Crystal  Theory  Remark  Log10 of the forward rate constant in s⁻¹ (200 °C)  Log10 of the forward rate constant in s⁻¹ (300 °C)  Log10 of the forward rate constant in s⁻¹ (400 °C)  Log10 of the backward rate constant in s⁻¹ (300 °C, per site at unit coverages)
surface reaction CH3C(O)NCH_ads → CH3C(O)NC_ads + H_ads on single-crystal Ru(10-15)  harmonic transition-state theory on optB88-vdW//rev-vdW-DF2  the same calculation in rev-vdW-DF2 missed its lab check on barriers  9.3  10.1  10.6  5.7